Computed values

Crystal  Symmetry  System  Theory  Remark  Result
glassy InGaZnO₄  -  O atom (bonded to 2 Ga and 2 Zn; 2.73 Å from the defect) at interstitial H (charge +1; as a hydroxyl; nearest metals Zn at 2.3 Å, In at 2.5 Å, Zn at 2.6 Å, Ga at 2.6 Å and Zn at 2.8 Å)  r²SCAN  such values missed their lab check; a learned potential made the glass  electric quadrupole coupling constant C_Q of the O-17 nucleus -4.30 MHz; electric-field-gradient (EFG) asymmetry η 0.53
RuH₂Cl + Cl⁺ + 2e⁻ channel in the electron ionization of gas-phase RuH₂Cl₂  -  -  PBE0-D3(BJ)//ωB97X-D3(BJ)  not checked against measurements; a species has a lower, rearranged form  reaction threshold energy from thermochemistry at 0 K 16.80 eV
Nb(110) at a terrace loading of 0.8 Br/nm²  -  etch step *NbBr3 + *Br → NbBr4(g) (the Nb is an adatom, and takes Br from the terrace), surface area of 1.23 nm² per cell  transition-state theory on r²SCAN+rVV10  not checked against measurements; the products lie above the transition state; the saddle may be that of another motion  log10[k(25 °C)/s⁻¹] for crossing the barrier 4.0; log10[k(250 °C)/s⁻¹] for crossing the barrier 7.6; log10[k(600 °C)/s⁻¹] for crossing the barrier 9.5
alpha-quartz SiO2  P3221  interstitial B, in its lowest form at each charge  HSE06  not checked against measurements  minimum principal component of the elastic dipole tensor, charge state -1, Fermi level at the valence band maximum (positive for expansion) -2.7 eV; intermediate principal component of the defect elastic dipole in charge state -1, Fermi energy at the valence-band maximum, positive for a defect that expands the host 5.6 eV; elastic dipole tensor, max. principal value (q = -1, E_F at VBM, > 0 for expansion) 13.1 eV
the second intermediate in the aqueous cleavage of the Si-Ge bond of SiH2F-GeH3 (a cluster model of SiGe) by water  -  3 further explicit waters, in pure water, associative path; at this point: with the bond broken and a new group on the center  B3LYP-D4/C-PCM  -  internuclear distance of the scissile Si–Ge bond to the leaving group 4.244 Å; new Si–O bond length 1.635 Å; angle subtended at the central atom by the added group and the leaving group 42 deg
O vacancy near the interface of SiO2 on relaxed Si0.25Ge0.75(001)  -  0.1 Å into the Si0.25Ge0.75 from interface 1, total charge 0, reaction: Si-Si + H2O → Si-OH + H-Si  RPBE  one path at one site in one model; not checked against measurements  E_IS relative to neutral site + H₂O(g) 0.57 eV; E_TS relative to neutral site + H₂O(g) 2.53 eV; energy of the final state with respect to the neutral site plus free H₂O 1.01 eV
pristine Mo(110)  -  C atom (in C4H10Al; bonded to 3 H and C; 3.9 Å above the adsorbate-free surface's top heavy atom) of reacted AlEt3 (split into C4H10Al (on Mo) and C2H5 (on Mo)), coverage 0.89 × 10¹⁴ cm⁻²  PBEsol ΔSCF on r²SCAN+rVV10 geometries  its lab check passed, but had no case like this; other products may be lower  C 1s core-level binding energy relative to E_F (calibrated against one experimental peak) 284.45 eV
gallium- and scandium-doped Pca2_1 ZrO₂ with the two dopants on 3.12% and 3.12% of the cation sites respectively and 1.56% of the O sites vacant for charge compensation  -  unstressed, one Zr₃₀GaScO₆₃ special quasi-random structure, single-domain, long axis labelled 1, positive 3 along the polarization relative to the fluorite parent phase  r²SCAN+rVV10  not checked against measurements  piezoelectric coefficient d33 -2.0 pm/V; piezoelectric coefficient d31 -2.1 pm/V; piezoelectric coefficient d32 -3.3 pm/V; piezoelectric coefficient d15 -2.8 pm/V; piezoelectric coefficient d24 10.3 pm/V; substrate-clamped piezoelectric response d33,f along c -3.69 pm/V
one Nb atom on free-standing graphene with a divacancy  -  -  rev-vdW-DF2 on r²SCAN+rVV10 geometries  the same calculation in r2SCAN+rVV10 missed its lab check  binding energy at the most stable site, relative to the free atom (positive = bound) 8.22 eV; energy of the transition state for crossing the sheet, with the free atom as zero -5.92 eV; energy relative to an adatom on the pristine sheet at its deepest site -6.76 eV; saddle-point energy for permeation through the sheet, relative to an adatom on the pristine sheet -4.46 eV
bare Ru(0001) surface  -  band of the antisymmetric Ru-S stretch of S bonded to C and three Ru (one mode per cell) at the reacting site after the step EtSH → SEt* + H* (EtSH dissociates at a bond to H), in-plane cell area of 1.0 nm²  rev-vdW-DF2  the product may have lower forms  average bond length for the stretching mode 2.306 Å
fully H-covered Si(111) (one terminal H per top Si)  -  C atom (in C5H3F6O2; bonded to H and 2 C) of reacted hexafluoroacetylacetone (enol) (turned into C5H3F6O2 (with H from the slab, on Si)), coverage 0.87 × 10¹⁴ cm⁻²  PBEsol ΔSCF on r²SCAN+rVV10 geometries  its lab check passed, but had no case like this; other products may be lower  C 1s XPS peak position on a binding-energy scale zeroed at the adsorbate-free surface's vacuum level and calibrated with one measured line 289.44 eV
bare Pt(111)  -  ordered monolayer of the thiol C8H18S (R-SH → RS* + ½ H2, R = octyl), 3.75 molecules per nm², 1 per cell  optB88-vdW on rev-vdW-DF2 geometries  not checked against measurements  reaction energy per molecule relative to the uncoated surface and gas-phase molecules (negative = favorable) -2.38 eV